With DFT-r2SCAN, we obtain for Ba2NiZn3Ge4 (space group P-4m2, No. 115) a mean net atomic charge of Ba from Bader analysis of 1.22 e, a mean net atomic charge of Ni from Bader analysis of -0.21 e, a mean net atomic charge of Zn from Bader analysis of 0.06 e and a mean net atomic charge of Ge from Bader analysis of -0.60 e.
With DFT-r2SCAN, we obtain for In4GaSn (space group P4/mmm) a mean net atomic charge of In from Bader analysis of 0.07 e, a mean net atomic charge of Ga from Bader analysis of -0.15 e and a mean net atomic charge of Sn from Bader analysis of -0.14 e.
Calculations on GaHf5S8 (space group C2/m, No. 12) with DFT-r2SCAN yield a mean net atomic charge of Ga from Bader analysis of 0.59 e, a mean net atomic charge of Hf from Bader analysis of 1.96 e and a mean net atomic charge of S from Bader analysis of -1.30 e.
With DFT-r2SCAN, we obtain for VIrPd2 (space group Amm2, No. 38) a mean net atomic charge of V from Bader analysis of 1.34 e, a mean net atomic charge of Ir from Bader analysis of -0.63 e and a mean net atomic charge of Pd from Bader analysis of -0.35 e.
Calculations on C12H14N4O4Zn (space group C2/c, No. 15) with r²SCAN+rVV10 yield a mean net atomic charge of Zn from Bader analysis of 1.39 e, a mean net atomic charge of C from Bader analysis of 0.66 e, a mean net atomic charge of O from Bader analysis of -1.26 e, a mean net atomic charge of N from Bader analysis of -1.33 e and a mean net atomic charge of H from Bader analysis of 0.08 e.
Calculations on Er2MoO6 (space group C2/c, No. 15) with DFT-r2SCAN yield a mean net atomic charge of Er from Bader analysis of 2.24 e, a mean net atomic charge of Mo from Bader analysis of 2.81 e and a mean net atomic charge of O from Bader analysis of -1.21 e.
With DFT-r2SCAN, we obtain for YPd7Bi2 (space group I4/mmm, No. 139) a mean net atomic charge of Y from Bader analysis of 1.74 e, a mean net atomic charge of Pd from Bader analysis of -0.40 e and a mean net atomic charge of Bi from Bader analysis of 0.52 e.
Calculations on Ca2Cu3ZnGa4 (space group P-4m2, No. 115) with DFT-r2SCAN yield a mean net atomic charge of Ca from Bader analysis of 1.40 e, a mean net atomic charge of Cu from Bader analysis of -0.56 e, a mean net atomic charge of Zn from Bader analysis of -0.17 e and a mean net atomic charge of Ga from Bader analysis of -0.24 e.
With DFT-r2SCAN, we obtain for Ca2Au3Ga2 (space group Cmcm, No. 63) a mean net atomic charge of Ca from Bader analysis of 1.44 e, a mean net atomic charge of Au from Bader analysis of -1.15 e and a mean net atomic charge of Ga from Bader analysis of 0.28 e.
Calculations on ScZnSi (space group P63/mmc, No. 194) with DFT-r2SCAN yield a mean net atomic charge of Sc from Bader analysis of 1.48 e, a mean net atomic charge of Zn from Bader analysis of -0.38 e and a mean net atomic charge of Si from Bader analysis of -1.10 e.
With DFT-r2SCAN, we obtain for SrPdO3 (space group C2221) a mean net atomic charge of Sr from Bader analysis of 1.65 e, a mean net atomic charge of Pd from Bader analysis of 1.43 e and a mean net atomic charge of O from Bader analysis of -1.03 e.
With DFT-r2SCAN, we obtain for LaTiF7 (space group P21/c) a mean net atomic charge of La from Bader analysis of 2.44 e, a mean net atomic charge of Ti from Bader analysis of 2.57 e and a mean net atomic charge of F from Bader analysis of -0.72 e.
Calculations on MoSeI (space group F-43m) with DFT-r2SCAN yield a mean net atomic charge of Mo from Bader analysis of 0.96 e, a mean net atomic charge of Se from Bader analysis of -0.56 e and a mean net atomic charge of I from Bader analysis of -0.40 e.
With DFT-r2SCAN, we obtain for Zr2MnAl (space group P4/mmm, No. 123) a mean net atomic charge of Zr from Bader analysis of 0.78 e, a mean net atomic charge of Mn from Bader analysis of -0.68 e and a mean net atomic charge of Al from Bader analysis of -0.88 e.
With r²SCAN+rVV10, we obtain for Ge2AsTe3 (space group Immm) a mean net atomic charge of Ge from Bader analysis of 0.35 e, a mean net atomic charge of As from Bader analysis of 0.01 e and a mean net atomic charge of Te from Bader analysis of -0.24 e.
With DFT-r2SCAN, we obtain for NbVFe4 (space group F-43m, No. 216) a mean net atomic charge of Nb from Bader analysis of 0.93 e, a mean net atomic charge of V from Bader analysis of 0.91 e and a mean net atomic charge of Fe from Bader analysis of -0.46 e.
With DFT-r2SCAN, we obtain for Sc5Rh2Ga5 (space group Immm, No. 71) a mean net atomic charge of Sc from Bader analysis of 1.46 e, a mean net atomic charge of Rh from Bader analysis of -1.57 e and a mean net atomic charge of Ga from Bader analysis of -0.83 e.
With r²SCAN+rVV10, we obtain for LaAgSnSe3 (space group Pnma, No. 62) a mean net atomic charge of Ag from Bader analysis of 0.22 e, a mean net atomic charge of La from Bader analysis of 1.84 e, a mean net atomic charge of Sn from Bader analysis of 0.97 e and a mean net atomic charge of Se from Bader analysis of -1.01 e.
With DFT-r2SCAN, we obtain for K3VO3Se (space group P21/m, No. 11) a mean net atomic charge of K from Bader analysis of 0.84 e, a mean net atomic charge of V from Bader analysis of 2.06 e, a mean net atomic charge of O from Bader analysis of -1.13 e and a mean net atomic charge of Se from Bader analysis of -1.20 e.
With DFT-r2SCAN, we obtain for La4MgAl (space group C2/m, No. 12) a mean net atomic charge of La from Bader analysis of 0.52 e, a mean net atomic charge of Mg from Bader analysis of -0.57 e and a mean net atomic charge of Al from Bader analysis of -1.53 e.
Calculations on GdIr2B2 (space group Fddd, No. 70) with DFT-r2SCAN yield a mean net atomic charge of Gd from Bader analysis of 1.72 e, a mean net atomic charge of Ir from Bader analysis of -0.94 e and a mean net atomic charge of B from Bader analysis of 0.08 e.
Calculations on Cs4Zr3Se14 (space group C2/c) with r²SCAN+rVV10 yield a mean net atomic charge of Cs from Bader analysis of 0.81 e, a mean net atomic charge of Zr from Bader analysis of 1.96 e and a mean net atomic charge of Se from Bader analysis of -0.65 e.
With DFT-r2SCAN, we obtain for HfZr2Sn (space group P4/mmm, No. 123) a mean net atomic charge of Hf from Bader analysis of 0.42 e, a mean net atomic charge of Zr from Bader analysis of 0.61 e and a mean net atomic charge of Sn from Bader analysis of -1.65 e.
With r²SCAN+U+rVV10, we obtain for C2H6MnO6S (space group Fddd) a mean net atomic charge of Mn from Bader analysis of 1.64 e, a mean net atomic charge of H from Bader analysis of 0.24 e, a mean net atomic charge of C from Bader analysis of 0.50 e, a mean net atomic charge of O from Bader analysis of -1.36 e and a mean net atomic charge of S from Bader analysis of 4.09 e.